Computed values

amorphous HfO2 surface with an OH density of 6.7 nm⁻², (cyclopentadienyl)tris(dimethylamido)hafnium adsorbed on a full inhibitor layer of 1-hexyne (bound by BuCCH + OH* → C6H9* + H2O; 5.0 per nm²), 1.19 nm² periodic slab model by transition-state theory on ωB97M-V//r2SCAN+rVV10 (remark: not checked against measurements; one patch of a glass that a learned potential made; with estimated vibrations) → Arrhenius activation energy Ea,des for desorption of the intact molecule, T = 250 °C 0.85 eV, decadic logarithm of the molecular desorption rate constant in s⁻¹ at 150 °C 9.0, decadic logarithm of the molecular desorption rate constant in s⁻¹ at 250 °C 11.0, decadic logarithm of the molecular desorption rate constant in s⁻¹ at 350 °C 12.3
bare TiN(100) surface, reaction C4H7O2* + H2 → nPrCOOH + H* at a full inhibitor layer of butanoic acid (bound by nPrCOOH → C4H7O2* + ½ H2; 5.6 per nm²), A = 1.78 nm², P = 10 Pa by transition-state theory on r2SCAN+rVV10 (remark: this method missed its lab check on layers' densities and losses; other bonds change too) → base-10 logarithm of the product desorption rate constant in s⁻¹ at 250 °C 5.7, log10 of the reaction probability at 250 °C -27.3
bare Ru(0001), tricarbonyl(trimethylenemethane)ruthenium adsorbed on a full inhibitor layer of acetone (bound by acetone → C3H5O* + ½ H2; 4.4 per nm²), less one molecule per cell,, 1.57 nm² cell by transition-state theory on rev-vdW-DF2//r2SCAN+rVV10 (remark: not checked against measurements; it binds more strongly between the inhibitors; with estimated vibrations) → Arrhenius activation energy Ea,des for desorption of the intact molecule, T = 250 °C 0.54 eV, decadic logarithm of the molecular desorption rate constant in s⁻¹ at 150 °C 11.1, decadic logarithm of the molecular desorption rate constant in s⁻¹ at 250 °C 12.4
α-cristobalite SiO2(101) at a coverage of 4.9 Cl nm⁻², bis(ethylbenzene)molybdenum adsorbed, 1.63 nm² periodic slab model by transition-state theory on HSE06-D3(BJ)//r2SCAN+rVV10 (remark: not checked against measurements) → Arrhenius activation energy Ea,des for desorption of the intact molecule, T = 250 °C 0.63 eV, decadic logarithm of the molecular desorption rate constant in s⁻¹ at 150 °C 10.5, decadic logarithm of the molecular desorption rate constant in s⁻¹ at 250 °C 12.0, decadic logarithm of the molecular desorption rate constant in s⁻¹ at 350 °C 12.9
bare W(110), reaction SiH(NMe2)3 → Si(NMe2)3* + H* (SiH(NMe2)3 = tris(dimethylamino)silane) at a full inhibitor layer of butanethiol (bound by BuSH → C4H9S* + ½ H2; 6.1 per nm²), 1.48 nm² cell, gas at 10 Pa by transition-state theory on optB88-vdW//r2SCAN+rVV10 (remark: not checked against measurements; from a constrained structure, not a true saddle; the final products' energy is unknown; the inhibitors move aside, over an unknown barrier; with estimated vibrations) → log₁₀ of the net reaction rate per surface site (s⁻¹) at 150 °C, side reactions ignored -97.6, log₁₀ of the net reaction rate per surface site (s⁻¹) at 250 °C, side reactions ignored -79.7, log₁₀ of the net reaction rate per surface site (s⁻¹) at 350 °C, side reactions ignored -67.6